Calculated properties

- La2Pt3InGa4 (C222, #21), Ga-site Sn (Sn_Ga) (site 1 of 3), 1 in 12: DFT (PBEsol) substitution energy 0.20 eV
- zirconium diselenide (R-3m, #166): r2SCAN+D3(BJ) directional harmonic mean hole mass ⟨1/m_h*⟩⁻¹ 0.283 m_0
- ordered GeS0.375Se0.625 (P1, #1), neutral Ge monovacancy (V_Ge) (site 6 of 6), 32-atom cell: r2SCAN+rVV10 mean outward relaxation of the nearest neighbours around the defect -0.032 angstrom, maximum atomic displacement in the host lattice 0.203 angstrom
- Au4Ag3Al (110) (P4/mmm, #123), 8.4 Å film: PET-OMat-S (machine-learned potential) surface energy 0.78 J m⁻²
- Rh2InSn (I4/mmm): DFT (PBEsol) (remark: without LO-TO splitting) highest phonon wavenumber at q = 0 (without LO–TO splitting) 175 cm^-1
- CoIn2 (010) (Fddd, #70), 4.7 Å film: HSEsol net spin moment 0.55 μ_B/atom
- TiHfNbC3 (I4mm), (110) surface, 6.7 Å film: DFT (PBEsol) density of states N(E) averaged over approximately E_F ± 0.2 eV 0.254 states/eV per atom
- paraguanajuatite (bismuth(III) selenide), Bi-site Sc (Sc_Bi), 12.5% Sc: MGGAC theoretical largest eigenvalue gap in the neighborhood of the Fermi level 1.446 eV, theoretical occupied-unoccupied gap 1.446 eV [measured: undoped Bi2Se3 (tetradymite, R-3m): band gap 0.27 eV (298 K)]
- Au2GeSb (R-3m): HSE06 hybrid DFT theoretical band gap E_g 0.00 eV
- RhIn2 (111) (Fm-3m, #225), 10.9 Å film: HSE06 hybrid DFT (remark: doubtful: it includes the strain energy of another functional's geometry) surface energy 0.87 J m⁻²
- RaSr2Cd6As6 (P-31m, #162): DFT (PBEsol) cell volume per atom 26.1 Å³/atom
- Cs3BAs2 (110) (C2/c, #15), 13.5 Å film: DFT (PBEsol) E_vac − E_CBM 1.28 eV
- CdHgOSe (100) (Pca2_1, #29), 16.7 Å film: GAM theoretical E_g (direct) 0.355 eV
- CaY2Cu (P4/mmm, #123): r2SCAN meta-GGA density of states N(E) averaged over approximately E_F ± 0.2 eV 0.945 states/eV per atom, average electron speed at the Fermi level 2.923 10⁵ m/s
- Co3Cu (110) (P4/mmm, #123), 8.7 Å film: HSE06 hybrid DFT (remark: doubtful: the cells may be in different spin or electronic states, so their differences needn't come from the stated change) density of states N(E) averaged over approximately E_F ± 0.2 eV 0.171 states/eV per atom, degree of spin polarisation around E_F 11.15 %, highest spin moment of any atom 2.208 μB
- CaCu4In (F-43m, #216), neutral Cu monovacancy (V_Cu), 24-atom cell: HSE12 density of states N(E) averaged over approximately E_F ± 0.4 eV 0.290 states/eV per atom